compound, system, theory, "d_TS(Hf–Cl), reacting atoms [angstrom]", "d_TS(Cl–Mo), reacting atoms [angstrom]"
bare (110) face of molybdenum, "reaction HfCl4 → HfCl3* + Cl* at a full inhibitor layer of (dimethylamino)trimethylsilane (bound by SiMe3(NMe2) → SiC5H14N* + ½ H2; 2.0 per nm²), less one molecule per cell,, 1.54 nm² periodic slab model", r2SCAN+rVV10, 2.98, 2.87